First-principles data

Within PBEsol, Sc6Mn3AlGa2C3 (C2/m, #12) (-2.4% uniaxial strain along [100], other dimensions held) is found to have a density of states N(E) averaged over approximately EF ± 0.4 eV of 0.426 states/eV per atom, an elastic strain energy of 7.818 meV/atom and a stress along the uniaxial loading direction (positive for tension) of -7.095 GPa. YGeTaO6 (P312, #149) was studied in SCAN+rVV10, where its energy relative to the ordered P-31c structure equals 2.218 meV/atom. Within MS0, Hf2Ir2Co2ZnIn (P-4m2) is found to have an optical reflectivity at a wavelength of 589 nm of 42.35 %, a refractive index at a wavelength of 589 nm of 4.197, an absorption index k at 589 nm of 1.454, a refractive index at a wavelength of 193 nm of 1.778 and an absorption index k at 193 nm of 2.202. HfTiPtS6 (Cm, #8) (on the lattice of HfZrPtS6) was studied in LDA, where its calculated minimum direct energy gap equals 0.688 eV. Within HSE06, MnZn4Cd2 (I4/mmm, #139) (remark: not the ground state) is found to have a ΔHf of 0.11 eV per atom. InGaP2 (P3m1, #156) (-4.5% biaxial strain in the (0001) plane) was studied in r2SCAN, where its strain perpendicular to the (0001) plane equals 2.095 %. HfTaSi4C6 (Cm, #8) was studied in r2SCAN, where its ΔHf equals -0.11 eV per atom. Mo3Rh (Pm-3n, #223) was studied in HSE06, where its density of states N(E) averaged over approximately EF ± 0.2 eV equals 0.730 states/eV per atom. Fe2Sb3 (R-3c, #167) was studied in PBEsol, where its atomic volume equals 18.8 Å3/atom. C14H10As4 (P-1) was studied in r2SCAN+D3(BJ), where its atomic volume equals 12.2 Å3/atom. MnSe (manganese selenide) (P-3m1, #164) (-2% biaxial strain in the (0001) plane) was studied in LDA+U, where its magnetization M equals 0.00 μ_B/atom. YScMg6 (P4/mmm, #123) was studied in PET-MAD-S 1.6 (machine-learned potential) (remark: without LO-TO splitting), where its highest phonon wavenumber at q = 0 (without LO–TO splitting) equals 239 cm-1. Within PBEsol, Sr3Sc2O6 (I4/mmm, #139) is found to have a directional harmonic mean hole mass ⟨1/mh*⟩⁻¹ of 1.253 m₀, a shear modulus (VRH average) of 52.38 GPa, a VRH Young's modulus of 135.9 GPa, an elastic stiffness c11 of 172.0 GPa and an elastic stiffness c12 of 110.7 GPa. Within PBEsol, Ca2AgPt3 (R-3m, #166) is found to have a bulk elastic modulus of 128 GPa. Ge8H24N6NiO4 (P-1, #2) was studied in HSE06, where its magnetization M equals 0.05 μ_B/atom. FeTi2Te4 (C2/m, #12) was studied in PBEsol+DMFT, where its largest paramagnetic-state d-shell local moment at long times equals 1.385 Bohr magnetons, its max. d-shell μ_inst equals 2.067 Bohr magnetons and its quasiparticle mass enhancement 1/Z equals 2.061. Within r2SCAN, Zr8Cu2AsP (P4/m, #83) (at 5 GPa) is found to have a calculated band gap of 0.00 eV. W3Mo2 (Fmmm, #69) (+1.5% uniaxial strain along [001], other dimensions held) was studied in r2SCAN (remark: doubtful), where its elastic strain energy equals 5.170 meV/atom. Within r2SCAN+rVV10+SOC, LuCuSn2 (P4/nmm, #129) is found to have a calculated band gap of 0.00 eV. Within PBEsol, Sn4Hg3PbSe2Te6 (Pm, #6) is found to have an average nearest-neighbor distance at the 6-coordinate Hg site of 3.033 Å. Within PBEsol, calcite-type manganese carbonate (-2% uniaxial strain along [0001]) is found to have a CBM effective mass of 1.36 m₀. Within PET-OMat-S (machine-learned potential), PtPd3Ni2Si3 (Amm2, #38) (remark: without LO-TO splitting) is found to have a highest phonon wavenumber at q = 0 (without LO–TO splitting) of 382 cm-1. Within r2SCAN, YAu4Ag2 (I4/mmm) is found to have a calculated band gap of 0.00 eV. CdCr2VO6 (R3, #146) (R3 order with 100% unlike pairs) was studied in SOGGA11, where its density of states N(E) averaged over approximately EF ± 0.4 eV equals 0.397 states/eV per atom, its spin polarisation in the vicinity of the Fermi level equals 89.27 % and its maximum spin magnetic moment on a single atom equals 2.791 Bohr magnetons. Within r2SCAN+SOC, CaLaIrZn (Amm2) (-2.25% uniaxial strain along [001], other dimensions held) is found to have a density of states N(E) averaged over approximately EF ± 0.2 eV of 0.625 states/eV per atom and a mean carrier speed at the Fermi energy of 3.634 10⁵ m/s. Within HSE06, Sr4BaS5 (I4/m) is found to have an atomic volume of 28.6 Å3/atom. Ta5CN4 (R-3m, #166) (at 1.5 GPa) was studied in PBEsol, where its calculated band gap equals 0.00 eV. Pt2Pd5 (C2/m, #12) (+2% biaxial strain in the (001) plane, other dimensions held) was studied in SevenNet-l3i5 (machine-learned potential), where its elastic strain energy equals 15.41 meV/atom and its mean in-plane stress (negative in compression) equals 7.522 GPa. NaGaAs (C2/m, #12) was studied in LDA (remark: doubtful: it includes the strain energy of another functional's geometry), where its ΔHf equals -0.38 eV per atom. W2Ta2C3 (C2/m, #12) was studied in MACE-MPA-0 (machine-learned potential) (remark: without LO-TO splitting), where its highest phonon wavenumber at q = 0 (without LO–TO splitting) equals 627 cm-1. Within HSE06+D3(BJ), Cl (chlorine) (C2/m, #12) is found to have a calculated minimum direct energy gap of 3.324 eV. LiAgB2S4 (I-4, #82) (+3.38% shear strain between [110] and [001]) was studied in PBEsol, where its elastic strain energy equals 2.565 meV/atom and its shearing stress (τ) equals 1.613 GPa.